Calculated properties

| compound | symmetry | case | functional | remark | result |
|---|---|---|---|---|---|
| La3Ir | Pnma | - | hybrid DFT (HSE06) | doubtful: it includes the strain energy of another functional's geometry | ΔEf -0.53 eV per atom |
| Sn3TeSe8 | R-3m | sheet, 2L | sX-LDA | - | calculated minimum direct band gap 1.159 eV |
| SnHfGe2O8 (010) | Imm2 | 9.9 Å thick film | DFT (r2SCAN) | - | E_vac − E_CBM 5.11 eV |
| AlZnIr2 | P4/mmm | - | hybrid DFT (HSE06) | - | calculated E_gap 0.00 eV |
| CoIr6Ru5 (001) | Immm | 17.0 Å thick film | optPBE-vdW | doubtful: it includes the strain energy of another functional's geometry | E_surf 3.14 J m-2 |
| InCrHf2 | P4/mmm | - | DFT-PBEsol | - | ΔEf -0.08 eV per atom |
| GaCo12Zr2Si6 | Pm | long dopant–dopant distance | DFT-PBEsol | - | calculated energy separation between the highest filled and lowest empty states 0.000 eV |
| ZnHg2O3 | Cmc2_1 | neutral Zn vacancy, periodic cell with 36 atoms | DFT (LDA) | doubtful: the moment doesn't fit the electron count, so bands are partly filled on this k-mesh | calculated energy separation between the highest filled and lowest empty states 0.000 eV |